First-principles data

Formula & Case & Method & Remark & (+/−) CTL below the CBM [eV] \\
\hline
N on O's site in amorphous InGaZnO4 of low density (4.75 g/cm³) & at an O site originally bonded to Ga at 1.82 Å, In at 2.06 Å, In at 2.11 Å & HSE06 hybrid DFT & a learned potential made the glass; not checked against measurements, and a related check on crystals missed; the RPA puts such levels lower in energy; one site in one model & 0.67 \\